Task: estimate the HSE06 result for Sc replacing Al neighboring an Al vacancy in wurtzite aluminum nitride (P6₃mc) (charge -2, spin 1/2, about C1 symmetry, nucleus: N with 4 Al at 1.88 to 1.90 Å, 2.89 Å from the atom with the most spin).
Answer: smallest-magnitude principal value of the ¹⁴N hyperfine tensor 2.11 MHz, intermediate-magnitude principal value of the ¹⁴N hyperfine tensor 2.11 MHz, ¹⁴N hyperfine A-tensor eigenvalue with the largest absolute value 7.83 MHz and core spin-polarisation contribution to the ¹⁴N Fermi contact term -1.71 MHz

Task: estimate the transition-state theory with Eckart tunneling on ωB97M-V//ωB97X-D3(BJ) result for the gas-phase protonolysis Al(CH₃CH(CH₃)O)(CH₃)Cl + HCl → Al(CH₃CH(CH₃)O)Cl₂ + CH₄ (remark: this method missed its lab check on rates).
Answer: base-10 logarithm of the limiting high-pressure rate constant k∞ in cm³ molecule⁻¹ s⁻¹ at 100 °C -16.3, base-10 logarithm of the limiting high-pressure rate constant k∞ in cm³ molecule⁻¹ s⁻¹ at 200 °C -15.7, base-10 logarithm of the limiting high-pressure rate constant k∞ in cm³ molecule⁻¹ s⁻¹ at 300 °C -15.3 and base-10 logarithm of the limiting high-pressure rate constant k∞ in cm³ molecule⁻¹ s⁻¹ at 400 °C -14.9

Task: estimate the RPBE//r2SCAN+rVV10 result for the etch step (*C)3Si• + FNO(g) → (*C)3SiF + NO(g) (the dangling bond taking F from FNO) on (0001) face of 4H-SiC with one hydrogen atom bonded to every surface silicon atom (A_cell = 0.98 nm²) (remark: r2SCAN+rVV10 missed its lab check on barriers; no saddle was found; on the hexagonally stacked one of this polytype's two terraces; semilocal DFT tends to lower or remove radicals' barriers).
Answer: overall reaction barrier, taken as the greatest climb from any state to a later one on the energy profile including desorption 0.00 eV

Q: What does harmonic transition-state theory on optB88-vdW//rev-vdW-DF2 give for Co(PF₃)_ads → Co_ads + PF₃_ads on Co/Si-terminated CoSi₂(110) (remark: the same calculation in rev-vdW-DF2 missed its lab check on barriers)?
A: The log10(kf/s⁻¹) at 200 °C is 3.8, the log10(kf/s⁻¹) at 300 °C is 5.4, the log10(kf/s⁻¹) at 400 °C is 6.4 and the log10 of the reverse rate coefficient in s⁻¹ per surface site at 300 °C, for unit coverages of the reacting species is 3.4.